DFT results

The (0 0 1) facet of Al₂GeO₅ (Cmcm) (4.7 Å film) was studied in GGA-PBEsol, where its electron affinity equals 3.31 eV.

Within HSE, the (1 0 0) facet of Cd₃S₂Te (Imm2) (6.4 Å film) is found to have an electron affinity of 3.65 eV.

Within PBEsol+D3, a sheet of InGa5TeSe5 (Cm) (2 layers) (remark: doubtful) is found to have an electron affinity of 3.91 eV.

The (112̄0) facet of corundum-type gallia (10.0 Å film) was studied in GGA-PBEsol, where its electron affinity equals 5.61 eV. In experiments on Ga2O3 (C2/m), the electron affinity is 4 eV.

Within HSE, the (1 0 0) facet of cadmium diarsenide (P4₁2₁2) (8.4 Å film) is found to have an electron affinity of 4.02 eV.

Within WC, the (1 0 1) facet of potassium thallium selenide (KTlSe₂) (I4/mcm) (13.2 Å film) is found to have an electron affinity of 3.67 eV.

The (100) surface of Na2HgSnSe4 (I-4) (16.8 Å film) was studied in LDA, where its electron affinity equals 4.64 eV.

Within HSE, the (010) surface of Ga3NAsSb (Cm) (5.7 Å film) is found to have an electron affinity of 4.21 eV.

Within HISS, the (10-10) surface of MgPb2S3 (P-3m1) (13.8 Å film) is found to have an electron affinity of 3.54 eV.

Within HSE03, the (11-20) surface of InGaAl3P5 (R3m) (7.8 Å film) is found to have an electron affinity of 4.01 eV.

The (1 0 0) facet of ordered NaIn₀.₅Ga₀.₅Se₂ (I4̄) (13.4 Å film) was studied in HSE, where its electron affinity equals 3.81 eV.

The (1 0 0) facet of ordered Cs₀.₅Rb₀.₅BiS₂ (C2) (19.6 Å film) was studied in mBEEF, where its electron affinity equals 3.02 eV.

A (001)-oriented film of scandium selenide (ScSe₂) (about 10 Å thick, with S for the outermost Se) was studied in HSEsol, where its electron affinity equals 4.23 eV.

Within LDA, the (1 1 0) facet of intermetallic LaAuSn (F4̄3m) (4.9 Å film) is found to have an electron affinity of 3.29 eV.

The (0 0 1) facet of AuCsTeSe₂ (C2/c) (14.5 Å film) was studied in LDA, where its electron affinity equals 3.59 eV.

Within HSE, a (11-20) film of HgZn2S3 (about 8 Å thick (on the ordered crystal's own axes), with Se for the outermost S) is found to have an electron affinity of 3.77 eV.

An ultrathin sheet of zirconium tin sulfide (ZrSn₄S₁₀) (C2/m) (2 layers) was studied in HISS, where its electron affinity equals 5.53 eV.

The (0 1 0) facet of tantalum tin oxide (Ta₂SnO₆) (C2/m) (7.7 Å film) was studied in HSE, where its electron affinity equals 2.55 eV.

Within GGA-PBEsol, the (112̄0) facet of sodium lutetium chloride (Na₃LuCl₆) (R3̄) (14.0 Å film) is found to have an electron affinity of 2.51 eV.

Within HSE, the (0 1 0) facet of Ba₇Sb₄O (C2/m) (8.5 Å film) is found to have an electron affinity of 2.26 eV.

The (1 0 0) facet of ordered Rb₀.₈K₀.₂F (I4/m) (8.8 Å film) was studied in HISS, where its electron affinity equals 0.51 eV.

The (1 1 0) facet of strontium osmium hydride (Sr₂OsH₆) (Fm3̄m) (10.7 Å film) was studied in BLYP, where its electron affinity equals 1.89 eV.

A (100)-oriented film of ZnSrAsF (about 8 Å thick, with Sb for the outermost As) was studied in vdW-DF2, where its electron affinity equals 3.10 eV.

The (112̄0) facet of strontium palladium fluoride (SrPdF₆) (R3̄m) (10.9 Å film) was studied in r²SCAN, where its electron affinity equals 6.74 eV.